First-principles data

According to B3LYP, wurtzite copper monochloride (P6$_3$mc) (under biaxial strain of +3% in the (0001) plane) has a theoretical band-gap energy of 2.07 eV. As measured, unstrained CuCl (F-43m) has a band gap of 3.3 eV (at the zone centre).

At the r2SCAN level, Mg2GeSnO6 (Cc) shows a theoretical band-gap energy of 2.70 eV.